Task: estimate the HSE06 result for monoclinic Na3PrY2Te6 (space group #12) (remark: 4f levels left out).
Answer: calculated Eg 1.79 eV

Q: What does r2SCAN give for BaYAu (space group P4/nmm)?
A: The calculated Eg is 0.00 eV.

Q: What does r2SCAN+U+rVV10 give for orthorhombic molybdenum tetrafluoride (space group #69)?
A: The calculated Eg is 1.47 eV.

Q: What does HSE06 give for monoclinic barium platinate (space group #12)?
A: The calculated Eg is 3.54 eV.

Q: What does r2SCAN give for Y12Co6Al (space group Im-3)?
A: The calculated Eg is 0.00 eV.

Q: What does HSE06 give for BaHf(PO4)2 (space group C2/m)?
A: The calculated Eg is 6.82 eV.

Q: What does r2SCAN give for orthorhombic Co5NiGa6 (space group #65)?
A: The calculated Eg is 0.00 eV.

Q: What does HSE06 give for K2PaNpO6 (space group Fm-3m)?
A: The calculated Eg is 2.79 eV.

Task: estimate the HSE06 result for CsMnUS4 (space group P21/m).
Answer: calculated Eg 0.00 eV

Q: What does HSE06 give for monoclinic Cs4Bi2O5 (space group #8)?
A: The calculated Eg is 3.93 eV.

Q: What does r2SCAN give for tetragonal TiV2AuN (space group #123)?
A: The calculated Eg is 0.00 eV.

Q: What does r2SCAN give for orthorhombic LaYAu2 (space group #38)?
A: The calculated Eg is 0.00 eV.

Task: estimate the GW (G0W0@r2SCAN) result for Ga2SiTe (space group I-42d).
Answer: calculated Eg 1.57 eV

Task: estimate the HSE06 result for hexagonal Ca2AsP (space group #187).
Answer: calculated Eg 0.77 eV

Task: estimate the HSE06 result for tetragonal CsK2CdBr5 (space group #140).
Answer: calculated Eg 4.02 eV

Task: estimate the r2SCAN+rVV10 result for triclinic C12H12Br3N2Sb (space group #2).
Answer: calculated Eg 2.67 eV

Task: estimate the HSE06 result for monoclinic rubidium trimolybdate (space group #15).
Answer: calculated Eg 4.91 eV

Task: estimate the HSE06 result for monoclinic AuGe2S2 (space group #12).
Answer: calculated Eg 0.00 eV

Q: What does HSE06 give for tetragonal LaAsOSe2 (space group #129)?
A: The calculated Eg is 0.51 eV.

Q: What does HSE06 give for rhombohedral Y9AlSi3S21 (space group #146)?
A: The calculated Eg is 3.13 eV.

Q: What does HSE06 give for monoclinic CaMoF6 (space group #12)?
A: The calculated Eg is 2.28 eV.

Q: What does HSE06 give for LiBiCu2O4 (space group P4/nmm)?
A: The calculated Eg is 2.90 eV.

Task: estimate the HSE06 result for monoclinic C16H18O3 (space group #4).
Answer: calculated Eg 3.42 eV

Task: estimate the HSE06 result for triclinic C30H24CoN4O8 (space group #2).
Answer: calculated Eg 3.30 eV